Calculated properties

PBEsol run on As diffusion along the Σ5 (210)[001] symmetric tilt grain boundary in fcc Cu (remark: the same calculation in r2SCAN missed its lab check; may depend on the cell's width) finished: migration barrier of the pair of substitutional As and a vacancy on Cu sites (along [1-20]) = 0.67 eV